{"compound": "CsRbZrI6", "space_group": "F-43m", "method": "r²SCAN+rVV10", "magnetic moment per atom [μB/atom]": 0.00}
{"compound": "YOs2B2", "space_group": "I4/mmm, tetragonal", "method": "r2SCAN", "magnetic moment per atom [μB/atom]": 0.00}
{"compound": "CsMo3Se3", "space_group": "P63/m, hexagonal", "method": "r2SCAN", "magnetic moment per atom [μB/atom]": 0.00}
{"compound": "CoSe", "space_group": "R3m, rhombohedral", "method": "r2SCAN", "magnetic moment per atom [μB/atom]": 0.12}